{"formula": "Cl-terminated Si0.5Ge0.5(100)-(2×1) (one Cl per dimer atom) after adsorption of 13.1 O atoms/nm²", "case": "1.23 nm² cell", "xc": "RPBE//r2SCAN+rVV10", "remark": "a rebuilt layer, which a real surface needn't reach; one random arrangement of the alloy; r2SCAN+rVV10 missed its lab check on level shifts", "shift of the vacuum level from the unmodified surface, relative to the potential deep in the slab [eV]": -0.20}
{"formula": "non-crystalline In-Zn oxide of metal composition In:Zn = 5:1", "case": "O atom (bonded to 3 In and 1 Zn at 2.07 to 2.33 Å), defect-free, quenched sample 3", "xc": "r2SCAN with semicore states", "remark": "such values missed their lab check; a learned potential made the glass", "¹⁷O NMR quadrupolar coupling parameter C_Q [MHz]": -1.96}
{"formula": "HF2⁻-induced rupture of the Si–Si bond in the model SiGe cluster Si(OH)3-Si(SiH3)2GeH3 in water", "case": "3 further explicit waters, etchant at 1 mol/L, associative path", "xc": "r2SCAN-D4/SMD//B3LYP-D4", "remark": "this method missed its lab check", "relative free energy of the product complex (PC) at 25 °C, with the sum of the isolated reactants set to zero [kJ/mol]": -98.8}
{"formula": "one HF molecule on pristine freestanding 1L InSe", "xc": "HSE06-D3(BJ) on r2SCAN+rVV10 geometries", "remark": "r2SCAN+rVV10 missed its lab check on the few such cases measured", "adsorption energy E_ads in the physisorbed state (negative when bound) [eV]": -0.167}
{"formula": "H-covered AlN(000-1)", "case": "reaction GaCH3(g) + H* → GaH(CH3)* (insertion in a surface bond) at a surface N atom, H on three top atoms in four, 1.00 nm² cell", "xc": "RPBE//r2SCAN+rVV10", "remark": "not checked against measurements", "energy of adsorption before reaction, with negative values for bound states [eV]": -0.43, "reaction energy from separated reactants to product [eV]": -0.61}
{"formula": "bixbyite-phase In2O3(111) after hydroxylation, with 3.4 OH/nm² in bridging positions", "case": "In atom (in C2H6InO; bonded to O and C, and to 2 O of the surface) of the adsorbed product of the step O-InMe2* + H2O2 → O-InMe(OMe)* + H2O (earlier: InMe3 binds at O-H and loses Me as CH4), coverage 0.56 per nm²", "xc": "r2SCAN+rVV10", "remark": "the product may have lower forms", "In-O bond distance [Å]": 2.07, "In-C bond distance [Å]": 2.13, "d_min(In_ads–O_surf) [Å]": 2.08, "longest In–O bond length to the surface [Å]": 2.15, "height z (z = 0 at the top heavy atom of the adsorbate-free surface) [Å]": 1.6}
{"formula": "an extra Ti atom in amorphous Ru72B28", "case": "relaxed from the largest voids, mean over sites", "xc": "r²SCAN", "remark": "a learned potential made the glass", "Bader effective charge of Ti at its stable site, positive for electron loss [e]": 1.49, "Bader atomic volume of Ti in the relaxed resting position [Å³]": 8.7, "local moment on the Ti atom at its resting site [μB]": 0, "nearest-neighbor distance of Ti in the relaxed structure [Å]": 2.39}
{"formula": "gas-phase reaction Hf(OH)3Cl + H2O → Hf(OH)4 + HCl", "xc": "CCSD(T)//ωB97X-D3(BJ)", "remark": "the same calculation in ωB97M-V missed its lab check on transition metals' reaction enthalpies", "enthalpy change of the reaction at 298 K [kJ/mol]": 37.8}
{"formula": "aqueous-phase Si–N bond breaking by HF in silicon nitride modeled by the Si(NH2)2(OH)-NHSiH3 cluster", "case": "1 further explicit water, etchant at 1 mol/L, associative path", "xc": "B3LYP-D4/C-PCM", "remark": "this method missed its lab check; probably overstates the barrier, as another protonated group would leave first; ωB97M-V's Si-N barriers are far below those from measured etch rates", "Gibbs free energy increase at 25 °C between the two points that define the ωB97M-V barrier [kJ/mol]": 73.0}
{"formula": "Si(111)-(2×2) with adatoms and rest atoms and 3.9 HCl nm⁻² adsorbed on the initially clean surface", "case": "1.53 nm² cell", "xc": "r2SCAN+rVV10", "remark": "a rebuilt layer, which a real surface needn't reach; from a provisional projection", "avg. ICOHP (Si–Si back bonds, intact), before modification, surface Si binding 1 added Cl [eV]": -5.18, "ICOHP_avg,after of retained Si–Si back bonds for surface Si coordinated by 1 added Cl [eV]": -5.53}
{"formula": "SiC", "sg": "P63mc", "case": "C vacancy at the C core of the basal 90° Shockley partial, 4H polytype, Burgers vector 1/3⟨1-100⟩, line along ⟨11-20⟩, glide plane (0001), core structure: glide set, with the single-period reconstruction, one defect per 12.3 Å of line", "xc": "r²SCAN", "remark": "not checked against measurements", "bulk defect level (+2/+1) above E_v [eV]": 1.23, "bulk defect level (+1/0) above E_v [eV]": 1.44, "bulk defect level (0/-1) above E_v [eV]": 2.24, "bulk defect level (-1/-2) above E_v [eV]": 2.36}
{"formula": "NH3* + I* → NH2* + HI* step on the (110) surface of W", "xc": "harmonic transition-state theory on RPBE//rev-vdW-DF2", "remark": "a lower path, on which other bonds change too, may exist", "lg(k_f/s⁻¹) at 200 °C, site-normalised, unit coverages": -8.6, "lg(k_f/s⁻¹) at 300 °C, site-normalised, unit coverages": -4.9, "lg(k_f/s⁻¹) at 400 °C, site-normalised, unit coverages": -2.3, "log10 of the reverse rate constant in s⁻¹ at 300 °C, per site at unit coverages": 8.6}